DFT results

Within r²SCAN+D3(BJ)+SOC, tetragonal Ag2HgGeTe4 in I-4, no. 82 (-1.5% equibiaxial strain in (001)) is found to have a V/N of 31.4 Å³/atom.

ZrZn7 in Fm-3m was studied in PET-MAD-S 1.6 (machine-learned potential) (remark: without LO-TO splitting), where its ω_max(Γ) equals 232 cm^-1.

Within HSE06+BSE, rhombohedral CsInBr2 in R-3m, no. 166 is found to have a refractive index at λ = 589 nm from the Bethe–Salpeter equation of 2.211.

monoclinic BaSn2O3 in C2/c, no. 15 was studied in r2SCAN, where its V/N equals 20.9 Å³/atom.

beta-germanium(IV) nitride was studied in r2SCAN, where its unit-cell edge length a equals 8.044 Å, its c equals 3.080 Å, its ρ_calc equals 5.271 g cm⁻³, its average nearest-neighbor distance equals 1.834 Å, its minimum first-shell coordination distance d_min of N equals 1.832 Å and its longest center-to-vertex distance in the N coordination polyhedron equals 1.844 Å. Measurements on it find a = 8.038, c = 3.074 Å (β). Measurements on Ge3N4 (hexagonal) find a density of 5.25 g/cm³ (powder, 298 K).

Within HSE06, tetragonal BaAu2Sn2 in I4/mmm, no. 139 (at the lattice parameters of BaAu2Ga2) (remark: without LO-TO splitting) is found to have an ω_max(Γ) of 180 cm^-1.

CsRb2PF6 in R3 was studied in PBEsol (remark: doubtful: two programs disagree under PBEsol), where its electron effective mass equals 1.75 m_e.

orthorhombic N (nitrogen) in C2221, no. 20 was studied in rVV10, where its minimum optical phonon frequency ω_min at the Γ point (imaginary modes negative) equals 38.99 cm^-1.